DFT results

1. Si(001) slab with an additional 1 C, 2 Si and 2 H (config. 819178): r2SCAN meta-GGA E<sub>rel</sub> (start = 0) -3.29 eV
2. AlN: AlN with 1 Ge added, and 1 Al and 2 N removed, in charge state −1, structure 2dc82c: PBEsol E<sub>rel</sub> (start = 0) -1.69 eV
3. HfO2: the (−111) surface of monoclinic HfO2 with 3 F and 3 H added, structure 7a54ce: PBEsol E<sub>rel</sub> (start = 0) -0.78 eV
4. GaN: the GaN(10−10) surface with 1 O and 3 H added, structure 8e8de2: PBEsol E<sub>rel</sub> (start = 0) -0.26 eV
5. SiC: 4H-SiC with 3 C and 1 O added, and 2 Si removed, structure 93a7b8: PBEsol E<sub>rel</sub> (start = 0) -6.58 eV